Crystal, Case, Method, Remark, QTAIM charge of Ar [e], Largest shift in position of a host atom [Å], Strain energy stored in the glass [eV]
amorphous Al3O3N, "one Ar atom, at one cell's bottleneck, in a ring of 6 Al, 2 N and 4 O atoms, centred 0.66 Å from the nearest atom of the undisturbed glass, closest contact Ar to Al 2.27 Å, at the transition state", r²SCAN+rVV10, a learned potential made the glass; bonds of the glass change, -0.09, 1.74, 3.37